According to r2SCAN+rVV10, face-centered cubic platinum (100)/trigonal samarium oxysulfide (01-11) has a shortest interfacial contact distance of 2.10 angstrom and an interface dipole potential of 1.95 eV.

At the r2SCAN with hybrid band edges level, a-LaPO4 on 4H-SiC (remark: a learned potential made the glass; this method failed a lab check: barrier for electrons) shows a conduction-band offset ΔEc (LaPO4 relative to 4H-SiC) of 2.46 eV.

According to r2SCAN+rVV10, hexagonal nickel antimonide (10-10)/cubic magnesium sulfide (100) (remark: this method failed a lab check: work of separation) has a work per unit area to separate the interface into two free surfaces of 0.321 J/m².

According to r2SCAN+rVV10 with HSE06 band edges, CaCu5-type ThIr5 (11-21) on a cubic boron arsenide (110) substrate (remark: this method failed a lab check: a barrier's change between two metals on one substrate) has an electron barrier height of 1.16 eV and a hole barrier height of 0.598 eV.